Calculated properties

With RPBE//r2SCAN+rVV10, we obtain for the etch step (*N)2(*NH)ZrF + HF(g) + H2O(g) → (*N)2ZrF2···*NH2 + H2O(g) (HF adding across the Zr-N back bond (to *NH), with H2O as the proton's relay; Zr in place of the reacting Si atom; the site also has a dative bond to *NH) on β-Si3N4(0001) (NH2: 6.0 nm⁻², NH: 6.0 nm⁻²) (1.50 nm² cell) (remark: not checked against measurements; a proton is already shared or passed in the adsorbed state) a ΔE_ads of the co-adsorbed reactant pair (negative if favorable) of -0.72 eV.

Calculations on the etch step (*Ge)3GeBr + H2O(g) + H2O(g) → (*Ge)3Ge(OH) + HBr(g) + H2O(g) (H2O replacing Br, with a second H2O as the proton's relay) on Ge(111), with one Br on each top Ge atom (1.25 nm² cell) with ωB97M-V//r2SCAN+rVV10 (remark: not checked against measurements) yield a pre-reaction coadsorption energy of both molecules, negative when bound of -0.49 eV, an energy change of reaction, separated reactants to products after desorption of 0.74 eV, a reaction energy before product desorption, relative to the separated reactants of 0.07 eV and an E_des,total (both gaseous products) of 0.66 eV.

With rev-vdW-DF2//r2SCAN+rVV10, we obtain for the etch step (*O)3Si(NH2) + HF(g) + HF(g) → (*O)2SiF(NH2) + *OH + HF(g) (HF breaking the Si-O back bond, with a second HF as the proton's relay) on α-cristobalite SiO2(101) at 4.9 NH2/nm² (1.63 nm² cell) (remark: not checked against measurements; the surface is metastable, as it has a lower form) a ΔE_ads of the co-adsorbed reactant pair (negative if favorable) of -1.39 eV, a ΣE(isolated products) − ΣE(isolated reactants) of 0.50 eV, a rxn energy (sep. reactants → sep. products, best site found) of -0.47 eV and an energy of the adsorbed products relative to the separated reactants of -0.09 eV.

Calculations on the etch step *Ga + *NH + HF(g) + NH3(g) → *Ga-F + *NH-H + NH3(g) (HF splitting its H-F bond over Ga and NH, with NH3 as the proton's relay) on (10-10)-oriented GaN with one Ga–NH2 bond per surface Ga and one N–H bond per surface N (0.99 nm² cell) with RPBE//r2SCAN+rVV10 (remark: not checked against measurements) yield a ΔE_ads of the co-adsorbed reactant pair (negative if favorable) of -0.34 eV.